{"compound": "SrO2", "space_group": "Pnma", "system": "+1.6% biaxial strain in the (001) plane, other dimensions held", "method": "DFT-PBEsol", "calculated minimum direct band gap [eV]": 2.910}
{"compound": "monoclinic ZrTi₅Sn₂O", "space_group": "Cm", "method": "DFT-PBEsol", "density of states within about 0.2 eV of the Fermi energy [states/eV per atom]": 0.960}
{"compound": "cubic Ti₄Co₃IrBi₄", "space_group": "P4̄3m", "method": "DFT-PBEsol", "remark": "doubtful: two programs disagree under PBEsol", "refractive index at a wavelength of 589 nm": 4.667}
{"compound": "A15 V₃Au", "method": "SCAN", "remark": "doubtful: it includes the strain energy of another functional's geometry", "ΔE_f [eV per atom]": -0.2}
{"compound": "trigonal Hf₂Sn₃S₆Se₄", "space_group": "P3m1", "system": "external pressure of 2 GPa", "method": "rev-vdW-DF2", "mean atomic volume [Å³ per atom]": 23}
{"compound": "orthorhombic Zr₂B₃", "space_group": "Cmcm", "method": "PET-MAD-S 1.6 (machine-learned potential)", "ΔE_f [eV per atom]": -1.0}
{"compound": "MnSi6", "space_group": "Cmcm", "system": "on the lattice of MnAl6", "method": "DFT-r2SCAN", "mean distance to the closest neighbouring atom [angstrom]": 2.538, "⟨d_NN⟩ (Si site, 11-fold coordination) [angstrom]": 2.753}
{"compound": "rhombohedral CaLi₄P₂", "space_group": "R3̄m", "method": "DFT-r2SCAN", "strong-absorption onset (α = 10 μm⁻¹) [eV]": 2.739, "optical reflectance for 589 nm light [%]": 26.18, "refractive index at a wavelength of 589 nm": 3.095, "imaginary refractive index (589 nm)": 0.000, "refractive index at a wavelength of 193 nm": 1.787, "imaginary refractive index (193 nm)": 2.103}